Computed values

At the HSE06 hybrid DFT level, HfZrN2O (I4mm) shows a calculated E_g of 2.86 eV.
At the DFT (PBEsol) level, the (11-20) surface of LiSn3BiTe5 (R3m) (film thickness 8.8 Å) shows a calculated E_g of 0.53 eV.
At the HSE06 hybrid DFT level, the (110) surface of HfGeO4 (I41/amd) (11.8 Å film) shows a calculated E_g of 5.34 eV.
According to r2SCAN+SOC, the (10-10) surface of Nb2RuAl3 (P63/mmc) (film thickness 13.4 Å) has a calculated E_g of 0.00 eV.